Crystal	System	Method	Remark	Surface formation energy (mean of both faces) [J/m²]	Relative energy ΔE referenced to monoclinic P21/c bulk [meV per cation]	Vacuum-level difference ΔE_vac between the two sides (absolute value) [eV]
T-phase (P42/nmc) ZrO2 (110) film with 4 layers of metal ions and vacuum on both sides	indexed on a 3.6 × 3.6 × 5.2 Å cell, in-plane lattice relaxed, with areas as cut, bare, held to its symmetry	PBEsol on r²SCAN+rVV10 geometries	not checked against measurements; keeps its phase only while its symmetry is held	1.93	873.7	0.00
freestanding (111)-oriented monoclinic HfO2 (P21/c) thin film with a thickness of 8 cation layers	bare	PBEsol on r²SCAN+rVV10 geometries	not checked against measurements	1.40	265.6	0.00
freestanding (010)-oriented monoclinic Hf0.5Zr0.5O2 (P21/c) thin film with a thickness of 6 cation layers	Hf and Zr in alternate planes, 2×1 cell, bare	LDA on r²SCAN+rVV10 geometries	not checked against measurements	1.65	455.4	0.02